Computed values

W3Cr2 (P4/mmm, #123), (101) surface, 11.9 Å thick film
functional: r2SCAN
mean distance to the nearest neighbour: 2.594 Å
distance between the film's outermost nuclei: 11.21 Å
shortest distance between two atoms: 2.501 Å

ordered In0.2Ga0.8P (I-4m2, #119), (100) surface, 5.9 Å thick film
functional: HSE06
mean distance to the nearest neighbour: 2.370 Å
distance between the film's outermost nuclei: 4.481 Å
shortest distance between two atoms: 2.334 Å

RbAgHgSe2 (C2/m), Ni substituting for Ag, 1 in 6
functional: HSE06
remark: doubtful
theoretical widest gap near the Fermi level: 0.723 eV

Sr2Zn2Sb2O (P63/mmc), substitutional B impurity at the Zn site, sublattice concentration 1/12
functional: PBEsol
remark: doubtful
theoretical widest gap near the Fermi level: 0.387 eV

KLiPdCl6 (P312, #149)
functional: r2SCAN
remark: doubtful
mean electron effective mass: 5.87 electron masses

Rh2In2Sn (P4/mbm), (100) surface, 3.5 Å film
functional: vdW-DF-cx
density of states within about 0.2 eV of the Fermi level: 0.805 states/eV per atom

Ag2ZnSiTe4 (I-42m, #121), Ga_{Si} defect, 1 of 5 replaced
functional: PET-OMAD-S (machine-learned potential)
substitution energy: -0.80 eV

KGaH2 (Cmcm, #63), (001) surface, 4.5 Å thick film
functional: PET-OMat-S (machine-learned potential)
surface energy: 0.37 J/m²

BaLaPd2Ga2 (P-3m1, #164), Au_{Pd} defect, 1 of 8 replaced
functional: HSEsol
density of states within about 0.4 eV of the Fermi level: 0.647 states/eV per atom

LiGaSi2O6 clinopyroxene (C2/c, #15), Ge_{Si} defect, 1 of 8 replaced
functional: r2SCAN
remark: doubtful: the cell isn't fully relaxed
substitution energy: 3.85 eV

SiTe (Cmc2_1, #36), 2D slab, 1L nanosheet
functional: rev-vdW-DF2
formation energy: 0.12 eV per atom

In2Al3PSb4 (Imm2), neutral Al vacancy (site 2 of 3), 50-atom cell
functional: HSE06
remark: doubtful
net spin moment of the cell: 1 μB

La2PtAl (R3m, #160), Sn_{Al} defect, 1 of 8 replaced
functional: HSE06
density of states within about 0.4 eV of the Fermi level: 0.650 states/eV per atom

Zr2NiP2 (P6_3/mmc, #194)
functional: r²SCAN+rVV10
density of states within about 0.2 eV of the Fermi level: 0.179 states/eV per atom

Ca2IrAgC (P4/mmm, #123), Pb_{Ag} defect, 1 of 6 replaced
functional: PBEsol
density of states within about 0.4 eV of the Fermi level: 0.374 states/eV per atom

NH4At (P-43m)
functional: LDA
hole mass (harmonic mean over directions): 0.784 m_e